Calculated properties

* bare β-Si3N4 (0001) surface, surface Si atom (bonded to 3 N, and to F of the adsorbate; 0.2 Å below the adsorbate-free surface's top heavy atom; one of 2 alike) beside reacted F2 (split into 2 × F (on Si)), adsorption density 0.67 nm⁻²: r2SCAN ΔSCF on r2SCAN+rVV10 geometries (remark: its lab check passed, but had no case like this; the surface is metastable, as it has a lower form; other products may be lower) core-level Si 2p3/2 binding energy (from the vacuum level of the adsorbate-free surface, calibrated to one measured line) 106.89 eV, core-level Si 2p3/2 binding-energy shift (relative to the substrate's own line) 0.09 eV, initial-state part of the Si 2p3/2 shift (relative to the substrate's own line) 0.27 eV, final-state (screening) part of the Si 2p3/2 shift (relative to the substrate's own line) -0.18 eV
* reaction HI* → H* + I* on Rh(111) precovered with 1.9 acac per nm², 1.57 nm² cell, acac: acetylacetonate: harmonic transition-state theory on RPBE//rev-vdW-DF2 (remark: the saddle is mainly another motion than the bond's breaking) log10 of the backward rate constant in s⁻¹ (300 °C, per site at unit coverages) -2.3
* polar Pca2₁ Hf0.5Zr0.5O2 containing Ca on 6.25% of cation sites together with compensating O-site vacancies on 3.12% of O sites, (111) film with εxx = εyy = -2% in the film plane, one Hf15Zr15Ca2O62 SQS supercell, homogeneous reversal, former spacer layers carrying the polarization afterwards and former polar layers acting as spacers: r2SCAN meta-GGA (remark: the same calculation in r2SCAN+rVV10 missed its lab check; real films switch at far lower fields) intrinsic coercive field from the path's steepest slope (forward) 8.5 MV/cm, intrinsic coercive field from the path's steepest slope (backward) 3.3 MV/cm
* sapphire (Al2O3), complex formed by a Hf substitutional on Al and a Si substitutional on Al, lowest-energy structure taken separately for each charge: r2SCAN meta-GGA (remark: the pair may not be bound; not checked against measurements) relaxation volume (charge +2, Fermi level at the valence band top) 8.8 Å³, relaxation volume (charge +2, Fermi level at the conduction band bottom) 24.7 Å³, slope of the formation energy with tensile biaxial strain in the (001) plane (charge +2, Fermi level at the valence band top) -72 meV/%, slope of the formation energy with tensile strain under uniaxial stress along [100] (charge +2, Fermi level at the valence band top, minimum over orientations) -43 meV/%, slope of the formation energy with tensile strain under uniaxial stress along [100] (charge +2, Fermi level at the valence band top, maximum over orientations) -12 meV/%
* HfO2 (Pca2_1), complex formed by a C substitutional on O and a F substitutional on O, charge 0, spin 1/2, on the O site with 3 Hf at a mean 2.10 Å and the O site with 4 Hf at a mean 2.18 Å, about C1 symmetry, nucleus: O with 3 Hf at 2.01 to 2.17 Å, 2.82 Å from the atom with the most spin: HSE06 hybrid DFT (remark: this charge is never the stable one; the electron may be partly the host's own) principal ¹⁷O hyperfine value (smallest in size) -4.76 MHz, principal ¹⁷O hyperfine value (middle in size) -4.89 MHz, principal ¹⁷O hyperfine value (largest in size) -13.9 MHz, core-polarization part of the isotropic ¹⁷O hyperfine coupling 2.28 MHz
* reaction Ru(CH2CHCHCH2)(PhEt)* → Ru(CH2CHCHCH2)* + PhEt* on Ru(10-15) precovered with 1.2 PhEt per nm², 1.69 nm² cell, PhEt: ethylbenzene: r2SCAN+rVV10//rev-vdW-DF2 (remark: the same calculation in rev-vdW-DF2 missed its lab check on clean surfaces' barriers; the barrier may be too high, as the path starts above the reactants' lowest state; the saddle has no imaginary mode on a rigid slab) energy of the transition state relative to the gas-phase reactant -4.38 eV
* the gas-phase abstraction Ni(EtCp)2 + CH3 → Ni(cyclo[C(CH2CH2)CHCHCHCH])(EtCp) + CH4: ωB97X-D3(BJ) reaction entropy at 298 K and 1 bar -30.8 J/(mol K), zero-point contribution to the reaction enthalpy 7.8 kJ/mol
* 2H-WS2 (P63/mmc) substitutionally doped with hafnium to 7.7×10²⁰ cm⁻³ (4.17% of the tungsten sites), layered bulk crystal, periodic neutral dopants, pristine r2SCAN+rVV10 cell, no SOC: LAK on r2SCAN+rVV10 geometries (remark: not checked against measurements; its carriers just fill a band of the ordered array, and might be free in a random alloy) calculated change in the band gap on doping (between the host-like band edges) -0.098 eV
* the reaction Hf(CH3)(Cp)* → Hf(CH3)* + (Cp)* on Si-terminated HfSi(210) (axes b < c < a): harmonic transition-state theory on rev-vdW-DF2 (remark: this method missed its lab check on barriers; the saddle has no imaginary mode on a rigid slab; the barrier may be too low, as DFT didn't follow the whole path; a much lower path may exist; DFT didn't follow the whole path) log10 of the forward rate constant in s⁻¹ (200 °C) -11.5, log10 of the forward rate constant in s⁻¹ (300 °C) -7.3, log10 of the forward rate constant in s⁻¹ (400 °C) -4.4, log10 of the backward rate constant in s⁻¹ (300 °C, per site at unit coverages) 5.2
* reactant complex of the gas-phase ligand exchange Ir(EtCp)(cod) + AlCl3 → Ir(cod)Cl + Al(EtCp)Cl2, singlet; cod: 1,5-cyclooctadiene: PBE0-D3(BJ)//ωB97X-D3(BJ) (remark: not checked against measurements) enthalpy at 298 K relative to the separated reactants -76.8 kJ/mol
* bare Ir(111), band of the antisymmetric Ti-N stretch of N bonded to two C, Ir and Ti (mixed with the skeletal bend at N bonded to two C, Ir and Ti; one mode per cell) at the reacting site after the step Ti(NMe2)4 → Ti(NMe2)3* + NMe2*, 1.0 nm² cell: r2SCAN+rVV10 (remark: the product may have lower forms) mean length of the stretching bonds 2.032 Å, Cartesian force constant between the bond's two atoms (along the bond) 10.3 eV/Å², share of the named motion in the band 42 %
* bare Si(100)-p(2×2) surface with asymmetric dimers, one impact of a neutral 75 eV Ar atom, normal incidence, aimed at a point 0.1 Å from the middle of the widest gap between the top atoms, trajectory passing 2.00 Å from a Si atom 1.4 Å below the top and 0.10 Å from a Si atom 2.7 Å below the top, slab at 0 K, depth measured down from the host's highest atom, negative above it: r2SCAN molecular dynamics (remark: one trajectory, not a mean) kinetic energy of the slab (at 22.2 fs) 22.07 eV, kinetic energy of the slab (at 23.1 fs) 34.27 eV, kinetic energy of the slab (at 141.1 fs) 4.37 eV, kinetic energy of the slab (at 290.4 fs) 3.54 eV, kinetic energy of the slab (at 494.4 fs) 3.24 eV, kinetic energy of the slab (at 623.4 fs) 2.75 eV
* bixbyite O3Sc2, H in an interstitial position, M_tot = 1 μ_B at q = 0, M_tot = 0 μ_B at q = -1: HSE06 hybrid DFT (remark: one charge is never the lowest (negative U)) mass-weighted displacement ΔQ between the charge states (0/-1) 2.40 amu^½ Å, largest displacement of an atom between the charge states (0/-1) 0.15 Å
* gaseous SiF3(OiPr), name: trifluoro(isopropoxy)silane: G0W0@ωB97X-D3(BJ)//ωB97X-D3(BJ) binding energy of occupied level 13 (counted from the highest, with levels of like energy grouped) 18.3 eV, binding energy of occupied level 14 (counted from the highest, with levels of like energy grouped) 18.4 eV, binding energy of occupied level 15 (counted from the highest, with levels of like energy grouped) 19.9 eV
* metal-ferroelectric-metal stack of (111)-oriented Pca2_1 Hf0.5Zr0.5O2 and Rh(111) electrodes at zero bias, 6 cation planes thick, ordered alloy, fcc Rh strained to fit the film, abrupt single-domain model, polarization counted from cubic fluorite, with 1/2 O added and 1/2 H added for each outermost cation at its top interface, polarized toward the top interface: PBEsol with a finer k-mesh on r2SCAN+rVV10 geometries (remark: not checked against measurements; includes any change in the interface's reconstruction) energy change from the stoichiometric interface (relative to O2 and H2 at 0 K, uncorrected) -2.77 eV per OH added
* 4H-CSi (P6_3mc), complex formed by a Ti substitutional on Si and O in an interstitial position, 4H polytype, charge -1, spin 1/2, on the quasi-cubic site of Si, about Cs symmetry, nucleus: C with 4 Si at 1.86 to 1.92 Å, 4.7 Å from the atom with the most spin: DD-PBE0 on HSE06 geometries (remark: this charge is never the stable one; sensitive to the k-mesh) isotropic ¹³C hyperfine coupling a 24.9 MHz, axial ¹³C hyperfine coupling b (A∥ = a + 2b) 0.93 MHz, net spin on the atom (in its Voronoi cell) 0.011 electrons
* amorphous In-Ga-Zn oxide (In:Ga:Zn = 1:3:2), O atom (bonded to 2 Ga and 2 Zn; 2.61 Å from the defect) at an O vacancy holding two H (charge +2; as one H on metal and a hydroxyl; the missing O was bonded to 2 Ga and 2 Zn; nearest metals Zn at 1.5 Å, Ga at 1.9 Å, Zn at 2.2 Å, Ga at 2.3 Å and Ga at 3.3 Å): HSE06 on r2SCAN geometries (remark: such values missed their lab check; a learned potential made the glass) quadrupole coupling C_Q of ¹⁷O 1.88 MHz
* amorphous multicomponent oxide with In, Ga and Zn cations in a mole ratio of 1:3:6, Ga atom (bonded to 4 O; 2.88 Å from the defect) at interstitial H (charge +1; as a hydroxyl; nearest metals Zn at 2.3 Å, Zn at 2.4 Å, Ga at 2.5 Å, Zn at 2.6 Å and Ga at 2.7 Å): r2SCAN meta-GGA (remark: such values missed their lab check; a learned potential made the glass) quadrupole coupling C_Q of ⁷¹Ga 11.1 MHz, field-gradient asymmetry η 0.57
* interstitial Cl in amorphous InGaZnO4 of low density (5.53 g/cm³), charge -1, as a chloride ion, with Cl bonded to Zn at 2.23 Å, Zn at 2.44 Å: r2SCAN meta-GGA (remark: a learned potential made the glass) highest harmonic wavenumber of the defect's atoms, with the host held 274 cm-1, Bader charge of that Cl -0.64 e
* the third transition state in the aqueous cleavage of the Si-N bond of Si(NH2)F2-NHSiH3 (a cluster model of silicon nitride) by water (helped by NH3), 3 further explicit waters, etchant at 1 mol/L, associative path; at this point: Si-O forms: B3LYP-D4/C-PCM Si-N distance (bond to the leaving group) 1.726 Å, magnitude of the imaginary frequency 38 cm-1, Si-O distance (forming bond) 2.880 Å, angle between the forming bond and the bond to the leaving group 172 degrees
* CoCl2(10-14) with an extra CoCl2 formula unit, reaction Co(NMe2)2* → Co(NMe2)2(g) at the added Co atom (originally bonded to 4 Cl), cell area 1.49 nm²: r2SCAN+rVV10 (remark: not checked against measurements) desorption energy of the etch product 2.75 eV
* loss of H⁺ from [Pd(C2H7NO)(H2O)2]²⁺ to form [Pd(C2H6NO)(H2O)2]⁺ in aqueous solution, ligand, in any protonation state: ethanolamine: PBE0-D3(BJ)/SMD//B3LYP-D4 with 12 explicit outer waters (remark: the same calculation in ωB97M-V/SMD missed its lab check; the method's mean absolute error on like measurements is 2.2 log units) pKa at 25 °C 0.1
* Ru-for-Al substitution at the Al3Sc(111)‖bilayer-graphene coincidence interface, lowest-energy site, 1 solute per 0.87 nm², 3:16 surface-cell match, 30° rotation, graphene strained 1.8% and 1.8%: r2SCAN+rVV10 (remark: an idealized interface, with no sites tried inside the graphene; a lower, rearranged form isn't counted) shortest Ru-Al distance from the solute 2.78 Å, shortest Ru-Sc distance from the solute 2.83 Å, Bader charge of the Ru solute -2.31 e, Voronoi volume of the Ru solute 16.0 Å³
* an extra Mo atom in amorphous MgAl2O4, charge +3, mean over cells: r2SCAN meta-GGA (remark: a learned potential made the glass) Bader charge of Mo (at the start of migration) 1.90 e, net spin moment (at the start of migration) 3 μB, distance from Mo to its nearest atom (at the start of migration) 2.04 Å, strain energy of the glass (at the start of migration) 7.61 eV
* low quartz (O2Si), complex formed by a Mg substitutional on Si and a P substitutional on Si, M_tot = 1 μ_B at q = +2, M_tot = 0 μ_B at q = +1: DD-r2SCAN (remark: it has rearranged away from the named sites) transition level above valence band (+2/+1) 2.41 eV, transition level below conduction band (+2/+1) 8.17 eV
* Mo(N(CH3)2)3 adsorbed on Si-terminated tetragonal MoSi2(112) precovered with 1.2 N(CH3)2 per nm², A = 1.65 nm²: r2SCAN+rVV10//rev-vdW-DF2 (remark: the same calculation in rev-vdW-DF2 missed its lab check on clean surfaces) formation energy (against Mo(s), CH4(g), NH3(g) and H2(g)) 3.38 eV, change in adsorption energy from the clean surface (positive if weaker) -0.03 eV
* the reaction SiH2Cl2* → SiHCl2* + H* on Si-terminated tetragonal WSi2(112) precovered with 14.5 O per nm², 1.24 nm² cell: optB88-vdW//rev-vdW-DF2 (remark: the same calculation in rev-vdW-DF2 missed its lab check on clean surfaces' barriers; the surface itself rearranges; the layer rearranges into a higher form than its reference, and a lower one may exist; an adsorbed state may be short-lived; the layer rearranges into a lower form than its reference; the layer has a lower arrangement that the search missed; the barrier may be too high, as the path starts above the reactants' lowest state; may include a further rebuilding of the surface) reverse activation barrier from the separately adsorbed products 2.02 eV
* cubic Y2O3 (Ia-3), Ge on Y's site next to a vacancy of O, in its lowest form at each charge: DD-r2SCAN (remark: not checked against measurements) relaxation volume (charge +3, Fermi level at the valence band top) -7.5 Å³, relaxation volume (charge +3, Fermi level at the conduction band bottom) 6.5 Å³, slope of the formation energy with tensile biaxial strain in the (001) plane (charge +3, Fermi level at the valence band top, minimum over orientations) 67 meV/%, slope of the formation energy with tensile biaxial strain in the (001) plane (charge +3, Fermi level at the valence band top, maximum over orientations) 78 meV/%, slope of the formation energy with tensile strain under uniaxial stress along [110] (charge +3, Fermi level at the valence band top, minimum over orientations) -15 meV/%, slope of the formation energy with tensile strain under uniaxial stress along [110] (charge +3, Fermi level at the valence band top, maximum over orientations) 76 meV/%
* gas-phase ion-pair formation e⁻ + Sn(tBu)(NMe2) → Sn(tBu)⁻ + NMe2⁺ (rearranged) + e⁻: PBE0-D3(BJ)//ωB97X-D3(BJ) (remark: not checked against measurements) thermochemical threshold energy at 0 K 7.31 eV
* hydroxylated MgO(111), with 13.1 bridging OH per nm², Br atom (no bond to the surface; accepting 3 H bonds from O) of reacted HBr (split into Br (with no bond to the surface) and H (on O)), coverage 1.09 per nm²: r2SCAN on r2SCAN+rVV10 geometries (remark: other products may be lower) Bader charge of Br (ground state) -0.76 e, Bader charge of Br (with the core hole, counting its charge) 0.07 e, adsorbate's gain of Bader electrons with the core hole (which overstates the charge transfer) 0.17
* reaction Ni(dmap)2* → Ni(dmap)* + dmap* on Al/Ni-terminated NiAl(110) precovered with 7.3 CH3 per nm², 1.64 nm² cell, dmap: 1-dimethylamino-2-propoxide: rev-vdW-DF2 (remark: this method missed its lab check on clean surfaces' barriers; only an estimate, as no saddle converged; DFT didn't follow the whole path) activation barrier from the adsorbed reactant 2.01 eV, energy of the transition state relative to the gas-phase reactant 1.21 eV
* hexagonal wurtzite Ga0.67Sc0.33N(0001) slab between the Rh-terminated (001) surfaces of two RhAl electrodes shorted together, monodomain layer 8 cation planes thick, lower-fraction cation ordered into zigzag chains, abrupt junctions, RhAl (CsCl prototype) strained to be commensurate with the layer: RPBE on r2SCAN+rVV10 geometries (remark: the same calculation in r2SCAN+rVV10 missed its lab check; includes any change in the interface's bonding) change in the electron barrier on polarization switching (pointing away from the electrode minus toward it) 0.47 eV